Simulation summary

orthorhombic W4Mo4Cr [Fmmm]
functional: PBEsol
calculated E_gap: 0.00 eV

TaS4 [C2/c], I substituting for S (site 4 of 4), 1 in 32
functional: PET-OMat-S+D3(BJ) (machine-learned potential)
substitutional energy: -0.05 eV

tetragonal ScIrCoB2 [I-4m2], neutral Ir vacancy, 25-atom host supercell
functional: r²SCAN
mean radial shift ⟨Δr⟩ of the defect's first neighbours (negative if inward): 0.068 Å
maximum change in position of a host atom: 0.164 Å

AgCu2Sn4, thin film exposing the (10-11) face, thickness t ≈ 7 Å (ordered-cell indices), In substitution at the outermost Sn sites
functional: HSE06
work function Φ: 3.94 eV